Relaxed structures from a DFT study of these cases:
- N on Si's site with added H near the interface of nitrided SiO2 on Si(001)
- N on Si's site near the interface of nitrided SiO2 on Si(001)

They can include metastable forms and reference structures, such as a clean host or a free molecule. Learned potentials proposed many of the starting structures, and made any amorphous part.

A periodic cell (H6N10O79Si168, charge -2), relaxed in r2SCAN:
263
Lattice="12.1738 0 0 0 12.1738 0 0.1774 0.0424 29.7856" pbc="T T T"
O 0.726 5.759 0.128
O 4.856 9.875 0.16
O 7.214 2.594 0.292
Si 10.696 11.722 0.325
Si 1.621 0.285 0.376
Si 8.76 3.052 0.564
O 1.274 3.394 0.624
Si 4.016 5.384 0.558
Si 10.767 7.891 0.608
Si 6.359 10.386 0.6
Si 5.783 1.917 0.675
Si 8.488 6.997 0.721
Si 3.412 9.292 0.713
Si 0.058 6.333 1.563
Si 9.781 1.257 1.732
Si 1.397 2.207 1.752
Si 10.922 9.885 1.818
Si 4.839 3.663 1.905
Si 8.593 4.969 1.886
Si 3.737 7.301 1.867
Si 7.332 8.649 1.886
Si 6.094 0.042 2.011
Si 2.405 10.933 1.973
Si 11.624 1.845 3.105
Si 10.536 5.442 3.096
Si 1.819 6.759 3.122
Si 8.013 0.623 3.227
Si 6.718 4.331 3.2
Si 5.538 7.928 3.236
Si 9.138 9.289 3.248
Si 3.058 2.974 3.254
Si 0.571 10.312 3.254
Si 4.222 11.648 3.305
Si 9.819 7.325 4.449
Si 12.175 0.032 4.544
Si 7.354 2.485 4.539
Si 11.021 3.649 4.531
Si 2.4 4.885 4.491
Si 6.114 6.111 4.601
Si 1.216 8.506 4.586
Si 4.868 9.763 4.571
Si 3.67 1.249 4.697
Si 8.546 11.028 4.669
Si 9.17 3.088 5.911
Si 0.626 4.279 5.92
Si 4.235 5.493 5.888
Si 7.985 6.723 5.88
Si 11.563 7.912 5.918
Si 3.049 9.138 5.927
Si 6.685 10.384 5.949
Si 1.8 0.626 5.966
Si 5.544 1.872 5.953
Si 10.388 11.621 5.978
Si 6.104 0.035 7.309
Si 9.75 1.276 7.316
Si 1.214 2.471 7.309
Si 4.873 3.694 7.29
Si 8.552 4.914 7.29
Si 12.17 6.097 7.287
Si 3.638 7.304 7.279
Si 7.321 8.533 7.263
Si 10.97 9.742 7.281
Si 2.427 10.956 7.292
Si 5.477 7.913 8.622
Si 9.132 9.148 8.635
Si 4.261 11.596 8.631
Si 7.922 0.637 8.676
Si 11.567 1.879 8.683
Si 3.043 3.077 8.661
Si 6.695 4.316 8.653
Si 10.358 5.527 8.673
Si 1.818 6.704 8.656
Si 0.615 10.315 8.652
Si 3.623 1.229 9.995
Si 7.28 2.471 10.019
Si 10.969 3.718 10.04
Si 2.442 4.903 10.043
Si 6.066 6.126 10.043
Si 9.736 7.356 10.041
Si 1.2 8.502 10.047
Si 4.844 9.75 9.967
Si 8.536 10.957 10.008
Si 12.162 12.154 9.964
Si 1.796 0.562 11.327
Si 6.681 10.323 11.316
Si 5.417 1.867 11.367
Si 9.125 3.095 11.357
Si 0.62 4.315 11.417
Si 4.243 5.546 11.444
Si 7.901 6.721 11.391
Si 11.552 7.933 11.447
Si 3.041 9.123 11.37
Si 10.369 11.566 11.361
Si 1.18 2.378 12.646
Si 6.039 12.149 12.625
Si 9.812 1.264 12.655
Si 2.355 10.916 12.737
Si 4.81 3.682 12.784
Si 8.51 4.893 12.755
Si 12.18 6.133 12.824
Si 3.609 7.383 12.833
Si 7.279 8.541 12.756
Si 10.984 9.804 12.818
Si 7.909 0.651 13.841
Si 4.256 11.4 13.995
Si 11.557 1.945 14.105
Si 2.967 2.871 14.055
Si 6.68 4.226 14.113
Si 10.345 5.369 14.139
Si 9.108 9.18 14.099
Si 1.796 6.812 14.184
Si 5.498 7.913 14.196
Si 0.583 10.487 14.289
H 1.865 4.778 14.78
N 2.075 3.837 15.183
Si 3.776 1.059 15.284
Si 9.686 7.255 15.35
Si 8.528 11.144 15.297
Si 7.351 2.344 15.351
Si 5.997 5.97 15.52
Si 12.229 0.258 15.619
Si 11.08 3.669 15.607
Si 1.142 8.586 15.569
Si 4.926 9.775 15.588
Si 5.718 1.233 16.57
Si 9.328 2.485 16.582
Si 10.107 0.086 16.669
Si 7.821 6.904 16.711
Si 6.605 11.191 16.671
Si 2.065 0.977 16.821
Si 11.315 8.089 16.801
Si 2.309 4.035 16.859
Si 3.132 8.763 16.86
H 10.721 9.451 16.935
Si 4.108 5.649 16.984
O 7.175 8.436 17.02
O 3.524 7.191 17.116
O 2.231 2.501 17.475
O 1.223 4.883 17.777
H 5.466 1.793 17.929
O 2.42 12.104 18.046
O 8.913 3.246 18.052
N 9.965 11.376 18.218
O 0.441 10.487 18.347
N 7.19 10.78 18.343
O 4.63 5.391 18.524
Si 7.051 9.078 18.514
N 3.012 9.42 18.507
Si 1.976 10.759 18.825
Si 8.43 6.66 18.998
Si 11.231 7.458 19.122
O 5.596 8.703 19.093
Si 11.208 10.582 19.145
Si 8.475 11.667 19.066
O 8.176 1.091 19.295
Si 1.008 5.231 19.344
O 8.186 8.269 19.37
Si 8.368 2.7 19.465
O 0.498 6.775 19.523
N 10.006 6.195 19.588
O 7.228 5.857 19.707
Si 4.111 8.77 19.691
O 6.92 3.288 19.969
O 11.975 4.333 19.991
Si 3.94 5.682 19.954
N 11.011 9.002 19.992
O 2.443 5.042 20.1
O 3.765 7.273 20.223
O 1.945 11.009 20.432
O 11.358 11.688 20.353
Si 10.484 4.763 20.533
O 8.77 11.142 20.587
N 9.466 3.285 20.714
Si 6.608 4.728 20.659
O 5.024 4.962 20.936
O 4.123 9.753 20.995
Si 10.106 11.66 21.378
Si 2.928 10.624 21.649
Si 10.786 9.004 21.718
O 9.856 0.883 22.065
O 7.433 4.933 22.052
O 10.684 5.289 22.086
Si 9.353 2.4 22.234
O 9.49 8.166 22.221
O 3.433 12.009 22.321
O 10.51 10.477 22.383
O 12.097 8.484 22.534
O 2.224 9.723 22.787
O 5.849 0.549 23.049
O 7.89 2.241 22.983
O 10.414 3.009 23.281
Si 11.056 4.476 23.433
Si 4.32 0.351 23.55
O 5.516 5.606 23.543
Si 7.116 5.642 23.459
O 0.485 4.39 23.587
O 7.559 7.192 23.611
Si 0.972 9.119 23.589
Si 8.843 8.183 23.713
Si 7.016 1.252 23.938
O 2.944 5.247 24.012
O 3.873 1.795 24.172
O 8.433 9.66 24.28
O 7.929 0.079 24.53
O 0.377 10.29 24.527
O 7.791 4.755 24.633
H 9.81 7.622 24.65
O 1.42 7.925 24.586
Si 1.613 4.634 24.702
Si 4.408 5.452 24.669
O 4.214 11.409 24.726
O 10.395 5.077 24.786
Si 8.752 11.012 25.128
O 10.306 11.475 25.078
O 6.224 1.979 25.204
Si 4.668 2.473 25.442
O 4.697 4.095 25.509
O 1.92 3.298 25.55
Si 9.064 4.66 25.625
O 4.5 6.801 25.558
Si 11.683 10.929 25.713
O 1.103 5.65 25.828
O 5.404 9.393 25.891
Si 0.915 7.223 25.952
Si 4.391 10.655 26.126
O 9.178 3.172 26.251
O 11.525 7.425 26.269
Si 5.3 7.871 26.479
O 0.378 12.058 26.473
O 3.006 9.993 26.675
O 8.366 10.788 26.684
O 8.85 5.697 26.831
O 6.777 7.333 26.776
N 3.808 2.052 26.904
O 11.29 9.885 26.875
Si 2.318 2.934 27.077
O 1.754 7.757 27.214
O 4.863 11.744 27.247
O 9.232 8.236 27.263
Si 10.835 8.421 27.331
O 10.829 1.488 27.494
Si 8.196 7.015 27.47
Si 9.437 2.282 27.588
O 1.185 2.009 27.724
Si 2.899 8.745 27.72
Si 12.272 0.834 27.76
N 8.257 1.073 27.827
H 7.294 1.385 27.798
O 4.347 7.997 27.789
Si 4.223 0.841 28.052
O 2.341 4.248 28.05
Si 8.448 11.569 28.103
O 9.548 3.321 28.843
O 11.363 8.134 28.814
O 9.869 11.331 28.873
O 2.956 0.412 28.971
O 5.363 1.466 29.012
O 7.958 6.778 29.036
O 7.293 10.888 29.014
H 5.091 5.618 29.172
O 2.565 9.215 29.214
N 0.223 0.095 29.339
Si 2.079 4.696 29.609

A periodic cell (H6N10O79Si168, charge -2), relaxed in r2SCAN:
263
Lattice="12.1738 0 0 0 12.1738 0 0.1774 0.0424 29.7856" pbc="T T T"
O 0.732 5.75 0.124
O 4.862 9.841 0.158
O 7.214 2.584 0.294
Si 10.697 11.709 0.33
Si 1.618 0.276 0.37
Si 4.023 5.368 0.549
Si 8.763 3.036 0.564
O 1.282 3.385 0.622
Si 10.765 7.872 0.591
Si 6.361 10.355 0.606
Si 5.782 1.907 0.667
Si 8.484 6.991 0.723
Si 3.416 9.271 0.715
Si 0.063 6.325 1.556
Si 9.787 1.244 1.734
Si 1.405 2.196 1.747
Si 10.937 9.865 1.806
Si 4.847 3.652 1.901
Si 8.602 4.957 1.88
Si 3.748 7.28 1.866
Si 7.342 8.634 1.902
Si 6.102 0.027 1.998
Si 2.418 10.922 1.964
Si 11.637 1.831 3.1
Si 10.548 5.429 3.089
Si 1.828 6.743 3.117
Si 8.021 0.606 3.22
Si 3.069 2.96 3.248
Si 6.73 4.314 3.196
Si 5.548 7.906 3.238
Si 9.158 9.275 3.245
Si 0.589 10.293 3.241
Si 4.237 11.632 3.298
Si 9.843 7.315 4.445
Si 0.029 0.015 4.528
Si 7.37 2.467 4.536
Si 11.041 3.637 4.525
Si 2.415 4.872 4.485
Si 6.133 6.092 4.598
Si 1.237 8.494 4.58
Si 4.888 9.747 4.566
Si 3.69 1.236 4.687
Si 8.569 11.016 4.662
Si 5.561 1.854 5.948
Si 9.196 3.068 5.901
Si 0.646 4.266 5.917
Si 4.254 5.477 5.88
Si 8.011 6.703 5.869
Si 11.588 7.904 5.917
Si 3.07 9.125 5.919
Si 6.711 10.364 5.94
Si 1.825 0.614 5.955
Si 10.421 11.603 5.958
Si 6.128 0.013 7.301
Si 9.794 1.25 7.293
Si 1.243 2.458 7.303
Si 4.895 3.68 7.28
Si 8.585 4.896 7.276
Si 12.2 6.089 7.282
Si 3.665 7.293 7.269
Si 7.354 8.512 7.253
Si 11.005 9.74 7.281
Si 2.458 10.946 7.281
Si 7.97 0.606 8.638
Si 6.729 4.298 8.627
Si 5.507 7.9 8.609
Si 9.167 9.125 8.628
Si 0.651 10.332 8.65
Si 4.285 11.58 8.632
Si 11.6 1.859 8.673
Si 3.074 3.062 8.657
Si 10.394 5.504 8.666
Si 1.851 6.693 8.651
Si 3.664 1.218 9.995
Si 7.337 2.44 9.959
Si 11.013 3.696 10.03
Si 2.478 4.894 10.04
Si 6.099 6.109 10.016
Si 9.774 7.331 10.037
Si 1.237 8.51 10.023
Si 4.888 9.735 9.97
Si 8.555 10.931 9.991
Si 12.228 12.173 9.988
Si 5.5 1.846 11.308
Si 9.15 3.085 11.316
Si 6.712 10.311 11.338
Si 10.398 11.538 11.316
Si 1.848 0.63 11.383
Si 0.668 4.268 11.414
Si 4.299 5.504 11.427
Si 7.921 6.718 11.374
Si 11.599 7.933 11.425
Si 3.065 9.144 11.358
Si 9.813 1.23 12.579
Si 6.061 12.151 12.627
Si 4.868 3.606 12.725
Si 8.484 4.872 12.713
Si 2.403 10.943 12.739
Si 1.35 2.456 12.77
Si 12.182 6.085 12.775
Si 3.675 7.38 12.778
Si 7.298 8.514 12.776
Si 10.989 9.785 12.791
Si 7.949 0.65 13.825
Si 11.605 1.826 13.976
Si 4.267 11.476 14.035
Si 6.682 4.221 14.098
Si 10.307 5.429 14.054
Si 1.795 6.846 14.107
Si 9.132 9.168 14.111
Si 3.103 3.194 14.183
Si 5.503 7.891 14.221
Si 0.597 10.448 14.234
H 2.384 5.744 14.911
Si 3.821 1.224 15.241
Si 7.484 2.376 15.329
Si 8.551 11.148 15.289
Si 11.18 3.676 15.35
Si 9.662 7.237 15.377
Si 5.867 5.896 15.549
Si 12.251 0.198 15.563
Si 1.118 8.577 15.589
Si 4.925 9.793 15.571
N 0.484 4.265 15.776
Si 5.792 1.278 16.54
Si 9.482 2.511 16.628
Si 6.617 11.208 16.646
Si 10.147 0.07 16.667
Si 2.062 1.022 16.747
Si 7.751 6.865 16.699
Si 1.726 4.116 16.842
Si 3.125 8.778 16.838
Si 3.767 5.565 16.897
Si 11.313 8.019 16.857
O 7.154 8.418 16.997
H 10.719 9.381 17.008
O 3.464 7.194 17.068
O 1.964 2.538 17.374
H 5.575 1.817 17.913
O 2.409 12.132 17.973
O 9.025 3.249 18.088
O 1.212 4.9 18.208
N 9.984 11.378 18.216
N 7.213 10.789 18.311
O 0.44 10.495 18.352
O 4.203 5.187 18.455
Si 7.051 9.089 18.483
N 3.009 9.445 18.475
Si 1.985 10.799 18.783
Si 8.408 6.663 18.985
O 5.596 8.749 19.073
Si 8.487 11.673 19.05
Si 11.213 7.448 19.218
Si 11.214 10.589 19.161
O 8.197 1.102 19.274
O 8.184 8.278 19.339
Si 8.396 2.706 19.474
N 9.958 6.192 19.649
Si 0.967 5.271 19.723
O 7.159 5.89 19.654
Si 4.103 8.772 19.653
O 0.428 6.818 19.811
O 6.932 3.31 19.9
Si 3.838 5.64 19.962
N 10.979 9.025 20.013
O 3.781 7.255 20.116
O 11.927 4.369 20.333
O 1.971 11.068 20.387
O 11.355 11.699 20.369
O 2.387 5.12 20.5
Si 6.589 4.735 20.605
O 8.765 11.159 20.578
Si 10.39 4.803 20.678
N 9.424 3.292 20.773
O 5.011 4.947 20.852
O 4.088 9.721 20.983
Si 10.093 11.673 21.384
Si 2.911 10.63 21.619
Si 10.746 9.021 21.737
O 7.406 4.943 22.003
O 9.838 0.888 22.083
O 10.478 5.344 22.241
O 9.438 8.19 22.211
Si 9.329 2.397 22.279
O 3.436 11.998 22.309
O 10.483 10.495 22.4
O 12.04 8.479 22.564
O 2.162 9.744 22.739
O 7.867 2.232 23.022
O 5.838 0.53 23.068
O 10.39 3.003 23.329
Si 7.092 5.629 23.423
Si 4.302 0.345 23.549
Si 10.993 4.486 23.514
O 5.493 5.552 23.514
O 0.431 4.442 23.594
O 7.499 7.189 23.581
Si 0.947 9.122 23.58
Si 8.796 8.164 23.703
Si 6.995 1.234 23.967
O 2.923 5.23 23.993
O 3.857 1.794 24.16
O 8.412 9.638 24.296
O 0.366 10.28 24.542
O 7.906 0.06 24.56
O 7.796 4.755 24.592
Si 4.386 5.437 24.646
H 9.752 7.561 24.626
O 1.433 7.93 24.565
Si 1.587 4.642 24.693
O 4.172 11.412 24.731
O 10.391 5.025 24.916
Si 8.737 10.991 25.14
O 10.289 11.461 25.081
O 6.197 1.965 25.224
Si 4.642 2.468 25.438
O 1.88 3.297 25.538
O 4.671 4.09 25.508
O 4.494 6.799 25.515
Si 9.004 4.625 25.66
Si 11.665 10.916 25.722
O 1.123 5.665 25.833
Si 0.912 7.236 25.93
O 5.374 9.394 25.881
Si 4.371 10.66 26.129
O 11.516 7.433 26.219
O 9.081 3.125 26.265
Si 5.272 7.867 26.457
O 0.363 12.043 26.48
O 2.99 10.009 26.696
O 8.366 10.756 26.696
O 6.748 7.34 26.774
N 3.776 2.046 26.894
O 8.749 5.64 26.874
O 11.262 9.874 26.884
Si 2.288 2.93 27.064
O 1.716 7.785 27.208
O 9.22 8.19 27.232
O 4.86 11.749 27.242
Si 10.819 8.396 27.308
O 10.802 1.465 27.481
Si 8.155 7.002 27.477
Si 9.404 2.247 27.594
O 1.155 2.011 27.718
Si 2.878 8.747 27.72
Si 12.252 0.827 27.759
H 7.271 1.337 27.805
O 4.314 7.976 27.764
N 8.236 1.034 27.853
Si 4.21 0.845 28.043
O 2.328 4.241 28.04
Si 8.444 11.533 28.116
O 9.546 3.294 28.841
O 11.344 8.088 28.79
O 9.866 11.309 28.886
O 2.947 0.408 28.962
O 5.349 1.476 29.002
O 7.923 6.807 29.049
O 7.295 10.836 29.016
H 5.097 5.606 29.163
O 2.559 9.194 29.225
N 0.216 0.091 29.338
Si 2.082 4.686 29.602

A periodic cell (H6N10O79Si168, charge -2), relaxed in r2SCAN:
263
Lattice="12.1738 0 0 0 12.1738 0 0.1774 0.0424 29.7856" pbc="T T T"
O 0.736 5.753 0.124
O 4.863 9.842 0.159
O 7.216 2.586 0.293
Si 10.698 11.711 0.33
Si 1.618 0.279 0.369
Si 4.026 5.371 0.549
Si 8.765 3.038 0.563
O 1.284 3.388 0.623
Si 10.767 7.874 0.591
Si 6.362 10.357 0.607
Si 5.784 1.909 0.667
Si 8.486 6.993 0.724
Si 3.417 9.273 0.717
Si 0.067 6.327 1.557
Si 9.789 1.247 1.734
Si 1.407 2.199 1.747
Si 10.94 9.867 1.806
Si 4.85 3.655 1.902
Si 8.605 4.959 1.88
Si 3.75 7.282 1.868
Si 7.345 8.637 1.904
Si 6.104 0.029 1.998
Si 2.419 10.926 1.964
Si 11.639 1.834 3.101
Si 10.551 5.433 3.09
Si 1.831 6.746 3.118
Si 8.023 0.609 3.221
Si 3.072 2.963 3.249
Si 6.734 4.317 3.196
Si 5.551 7.909 3.24
Si 9.162 9.278 3.247
Si 0.591 10.297 3.243
Si 4.239 11.635 3.299
Si 9.848 7.318 4.448
Si 0.031 0.019 4.531
Si 7.375 2.471 4.536
Si 11.046 3.64 4.526
Si 2.419 4.875 4.487
Si 6.138 6.095 4.6
Si 1.242 8.497 4.582
Si 4.891 9.751 4.567
Si 3.694 1.239 4.689
Si 8.573 11.02 4.664
Si 5.567 1.858 5.949
Si 9.2 3.072 5.902
Si 0.651 4.269 5.918
Si 4.258 5.48 5.883
Si 8.016 6.708 5.871
Si 11.594 7.908 5.92
Si 3.075 9.127 5.922
Si 6.714 10.368 5.941
Si 1.829 0.616 5.958
Si 10.424 11.608 5.964
Si 6.132 0.018 7.302
Si 9.798 1.259 7.299
Si 1.249 2.461 7.304
Si 4.9 3.683 7.282
Si 8.591 4.9 7.277
Si 12.208 6.092 7.285
Si 3.671 7.295 7.274
Si 7.359 8.517 7.254
Si 11.012 9.745 7.284
Si 2.464 10.949 7.284
Si 7.97 0.612 8.643
Si 6.734 4.304 8.629
Si 5.514 7.904 8.614
Si 9.174 9.128 8.627
Si 4.293 11.58 8.635
Si 11.607 1.866 8.678
Si 3.079 3.066 8.66
Si 10.401 5.509 8.666
Si 1.857 6.696 8.657
Si 0.661 10.333 8.656
Si 3.668 1.219 9.995
Si 7.335 2.447 9.966
Si 11.028 3.707 10.036
Si 2.488 4.895 10.046
Si 6.106 6.112 10.022
Si 9.787 7.336 10.037
Si 1.249 8.512 10.032
Si 4.887 9.735 9.976
Si 8.56 10.935 9.989
Si 0.062 12.177 9.99
Si 5.496 1.851 11.318
Si 9.159 3.088 11.311
Si 6.719 10.314 11.333
Si 10.407 11.533 11.314
Si 1.858 0.624 11.388
Si 0.676 4.294 11.429
Si 4.306 5.517 11.435
Si 7.934 6.726 11.371
Si 11.611 7.928 11.431
Si 3.077 9.122 11.378
Si 9.815 1.228 12.569
Si 6.066 12.152 12.624
Si 4.87 3.62 12.735
Si 8.504 4.877 12.708
Si 2.41 10.932 12.74
Si 1.369 2.465 12.765
Si 0.108 6.139 12.811
Si 3.65 7.357 12.815
Si 7.306 8.521 12.773
Si 11.003 9.781 12.789
Si 7.956 0.649 13.823
Si 11.618 1.803 13.959
Si 10.341 5.457 14.027
Si 4.276 11.476 14.029
Si 6.695 4.233 14.095
Si 9.144 9.165 14.104
Si 3.109 3.214 14.212
Si 5.505 7.901 14.203
Si 0.614 10.411 14.237
Si 1.94 6.647 14.261
H 0.791 4.851 15.006
Si 3.83 1.221 15.238
Si 7.485 2.379 15.323
Si 11.089 3.632 15.317
Si 8.553 11.141 15.285
Si 9.665 7.235 15.384
Si 12.255 0.167 15.547
Si 5.854 5.908 15.527
Si 1.157 8.511 15.533
Si 4.931 9.799 15.564
N 0.467 4.247 15.77
Si 5.798 1.275 16.544
Si 9.472 2.48 16.645
Si 6.62 11.206 16.642
Si 10.159 0.049 16.663
Si 2.056 0.99 16.726
Si 7.74 6.863 16.694
Si 1.793 4.098 16.849
Si 3.738 5.616 16.831
Si 11.342 8.024 16.837
Si 3.124 8.801 16.83
O 7.151 8.419 16.997
H 10.758 9.391 16.975
O 3.525 7.241 17.117
O 1.891 2.509 17.341
H 5.587 1.819 17.915
O 2.405 12.138 17.977
O 9.045 3.244 18.091
O 1.152 4.835 18.184
N 9.988 11.372 18.215
N 7.216 10.789 18.307
O 4.17 5.182 18.396
O 0.442 10.5 18.353
Si 7.051 9.089 18.483
N 3.013 9.463 18.473
Si 1.985 10.804 18.788
Si 8.411 6.665 18.977
Si 8.49 11.669 19.048
O 5.602 8.756 19.084
Si 11.215 7.448 19.199
Si 11.219 10.586 19.163
O 8.206 1.1 19.266
O 8.19 8.279 19.334
Si 8.402 2.703 19.476
O 7.163 5.892 19.647
N 9.961 6.191 19.642
Si 4.1 8.769 19.643
Si 0.957 5.253 19.699
O 0.434 6.805 19.771
O 6.937 3.309 19.882
Si 3.834 5.635 19.909
N 10.986 9.021 20.01
O 3.779 7.247 20.091
O 11.922 4.368 20.34
O 1.968 11.073 20.391
O 11.354 11.698 20.369
O 2.385 5.106 20.451
Si 6.584 4.733 20.587
O 8.766 11.158 20.576
Si 10.386 4.806 20.68
N 9.423 3.291 20.776
O 5.002 4.938 20.804
O 4.077 9.706 20.984
Si 10.094 11.67 21.385
Si 2.909 10.625 21.619
Si 10.747 9.016 21.734
O 7.389 4.934 21.992
O 9.838 0.886 22.083
O 10.469 5.346 22.242
O 9.437 8.188 22.207
Si 9.329 2.395 22.281
O 3.439 11.992 22.308
O 10.483 10.489 22.397
O 12.038 8.472 22.564
O 2.156 9.744 22.741
O 7.867 2.229 23.023
O 5.838 0.53 23.066
O 10.391 3.003 23.328
Si 7.082 5.626 23.411
Si 4.302 0.342 23.548
Si 10.988 4.488 23.515
O 5.483 5.551 23.501
O 0.426 4.447 23.596
O 7.491 7.187 23.566
Si 0.943 9.118 23.581
Si 8.789 8.159 23.697
Si 6.994 1.231 23.968
O 2.916 5.233 23.992
O 3.856 1.793 24.157
O 8.41 9.634 24.294
O 0.36 10.275 24.543
O 7.902 0.056 24.559
O 7.789 4.756 24.583
Si 4.383 5.437 24.64
H 9.741 7.551 24.621
O 1.432 7.927 24.565
Si 1.582 4.644 24.695
O 4.172 11.412 24.732
O 10.383 5.025 24.916
Si 8.734 10.986 25.139
O 10.285 11.458 25.08
O 6.195 1.964 25.223
Si 4.64 2.468 25.435
O 1.878 3.299 25.537
O 4.67 4.091 25.5
O 4.496 6.799 25.51
Si 8.994 4.624 25.656
Si 11.661 10.915 25.722
O 1.12 5.665 25.838
Si 0.909 7.237 25.931
O 5.372 9.394 25.882
Si 4.37 10.661 26.131
O 11.513 7.435 26.216
O 9.073 3.125 26.261
Si 5.269 7.867 26.455
O 0.359 12.043 26.478
O 2.989 10.011 26.698
O 8.364 10.754 26.697
O 6.744 7.342 26.776
N 3.776 2.047 26.892
O 8.738 5.638 26.871
O 11.258 9.875 26.886
Si 2.288 2.932 27.063
O 1.71 7.789 27.209
O 9.218 8.188 27.23
O 4.86 11.751 27.243
Si 10.816 8.396 27.308
O 10.8 1.467 27.476
Si 8.151 7.002 27.477
Si 9.401 2.248 27.591
O 1.154 2.012 27.715
Si 2.875 8.748 27.721
Si 12.25 0.829 27.757
H 7.269 1.336 27.802
O 4.309 7.973 27.761
N 8.234 1.034 27.851
Si 4.21 0.847 28.043
O 2.329 4.241 28.04
Si 8.444 11.533 28.115
O 9.545 3.295 28.837
O 11.342 8.086 28.789
O 9.866 11.312 28.886
O 2.946 0.411 28.961
O 5.348 1.479 29.002
O 7.925 6.808 29.05
O 7.295 10.837 29.017
H 5.101 5.608 29.165
O 2.56 9.194 29.227
N 0.216 0.094 29.337
Si 2.085 4.688 29.602
